First-principles data

Task: estimate the r2SCAN meta-GGA result for fcc Ir(110) surface with one Cl adatom per surface cell (125 Å² surface cell) (remark: not checked against measurements).
Answer: fraction of reflected electrons with conserved in-plane wavevector 0.83 and probability of electron reflection into another band 0.29

Q: What does optB88-vdW//rev-vdW-DF2 give for the dissociation of adsorbed CHCHCCHC into adsorbed CCHCCHC and H on Rh(111) (remark: not checked against measurements)?
A: The ΔE of reaction with adsorbates at infinite separation is 0.38 eV.

Task: estimate the PBE0-D3(BJ)//ωB97X-D3(BJ) result for electron-impact polar dissociation of SnI gas to I⁻ + Sn⁺ (remark: not checked against measurements).
Answer: thermochemical threshold at 0 K 7.02 eV

Q: What does a collision-limit estimate on ωB97M-V//PBE0-D3(BJ) with Lindemann falloff give for the gas-phase reaction Al(N(CH3)2)2(CH3) → Al(N(CH3)2)(CH3) + N(CH3)2 (remark: not checked against measurements)?
A: The common logarithm of an upper bound to k in s⁻¹ at 300 °C, N2 bath gas at 100 Pa is -16.0.

Q: What does r²SCAN with half a core hole give for an O atom (neighbours Ga at 1.81 Å (which has 4 O), Zn at 1.86 Å (3 O), Zn at 2.03 Å (4 O); 3.14 Å from the defect) at an O vacancy (charge 0; the missing O was bonded to 1 In, 1 Ga and 1 Zn; nearest metals In at 1.6 Å, Ga at 1.7 Å, Zn at 2.2 Å, Zn at 3.0 Å and Ga at 3.6 Å) in a-InGaZnO4 (1 eV broadening, energy scale calibrated to ZnO's measured peak) (remark: not checked against measurements; a learned potential made the glass)?
A: The O K-edge absorption cross section at the 1st of 3 peaks is 1.11 Mb, the absolute height of the 2nd of 3 peaks in the oxygen K-edge absorption spectrum is 0.73 Mb and the O K-edge NEXAFS cross section at the 3rd of 3 maxima is 0.52 Mb.

Q: What does DFT (PBEsol) give for the Ru adatom on hcp Ru(10-11) (in a larger cell of 144 sites, ideal cut, lowest-energy termination) (remark: not checked against measurements)?
A: The formation energy, with the bulk as the reference state is 0.98 eV.

Q: What does r²SCAN+rVV10 on rescaled r²SCAN geometries give for the fluorine interstitial in tetragonal TiAl3 in I4/mmm, No. 139 (under 1 bar each of HF and H2, if no compound forms) (remark: not checked against measurements)?
A: The log₁₀ ceq (dissolved F atoms per host atom, T = 100 °C) is -21.4, the log₁₀ ceq (dissolved F atoms per host atom, T = 400 °C) is -13.7 and the log₁₀ ceq (dissolved F atoms per host atom, T = 800 °C) is -10.1.

Q: What does HSE06-D3(BJ)//r²SCAN+rVV10 give for the reaction SiHCl(g) → SiHCl* (addition to dangling bonds; one Si atom bonds to the bare site) at a bare Si atom on otherwise H-covered 4H-SiC(0001) (a neighbouring Si bears H, 0.98 nm² cell) (remark: not checked against measurements)?
A: The reaction energy relative to the separated reactants is -2.52 eV.

Task: estimate the HSE06 hybrid DFT result for the germanium–carbon complex (Ge_Si–C_i) in diamond cubic Si (charge +1, spin 1/2, about Cs symmetry, nucleus: Si with 1 C at 1.77 Å and 2 Si at 2.29 Å, 1.77 Å from the atom with the most spin) (remark: sensitive to the k-mesh; rough, as it's sensitive to the k-mesh; the isotropic part lacks core polarization).
Answer: ²⁹Si a_iso 40.1 MHz and anisotropic part b of the silicon-29 hyperfine interaction (where A∥ = a + 2b) 0.23 MHz

Task: estimate the r2SCAN meta-GGA result for the oxygen–oxygen complex (O_i–O_i) in β-Si3N4 (charge -1, C1 symmetry, atom: the defect's O with the shorter distance to its nearest Si, with 2 Si as neighbours).
Answer: Einstein frequency along the stiffest axis (all other atoms fixed) 833 1/cm, single-atom vibrational frequency along the axis of intermediate stiffness with all other atoms frozen 511 1/cm and Einstein-oscillator wavenumber ν̃_E for one atom vibrating along its axis of smallest force constant in an otherwise rigid lattice 444 1/cm

Q: What does dielectric-dependent r²SCAN hybrid on r²SCAN geometries give for the threading mixed (a+c) dislocation in ZnO in P63mc (Burgers vector 1/3⟨11-23⟩, line along [0001], glide plane (1-100), core structure: 5/7 ring, dipole array with cores 18 Å apart) (remark: the same calculation in HSE06 missed its lab check)?
A: The E_HOMO − E_VBM(bulk), with bulk Eg = 3.36 eV is 0.18 eV and the LUMO energy above the bulk valence-band edge, with a bulk bandgap of 3.36 eV is 3.22 eV.

Q: What does RPBE give for cubic Mo in Im-3m, No. 229 (under a constant hydrostatic pressure of 4 GPa, in shear on (112) along [-1-11], other stresses relaxed, stress and strain counted from the hydrostatic state)?
A: The true stress in shear at 1.4% strain is 1.85 GPa, the true stress in shear at 3.5% strain is 4.59 GPa, the true stress in shear at 7% strain is 8.73 GPa, the true stress in shear at 10.5% strain is 12.3 GPa, the true stress in shear at 14% strain is 14.6 GPa and the true stress in shear at 17.5% strain is 15.5 GPa.